compound & symmetry & system & functional & cell volume per atom [A^3/atom] \\
\hline
Sn2NiCu4Ag & No. 6 & under biaxial strain of +0.8% in the (010) plane & GGA-PBEsol & 14 \\
TaBiBa2O6 & No. 123 & at a pressure of 7.5 GPa & GGA-PBE & 16 \\